Calculated properties

Formula  System  Functional  Minimum N–O interatomic distance in charge state +2 [angstrom]  N dopant offset from the lattice site at q = +2 [angstrom]  Minimum N–Ti interatomic distance in charge state -1 [angstrom]  N dopant offset from the lattice site at q = -1 [angstrom]
rhombohedral BaO$_{3}$Ti  nitrogen substituting for oxygen ($\mathrm{N_{O}}$)  DD-RSH-CAM  1.34  0.23  1.84  0.09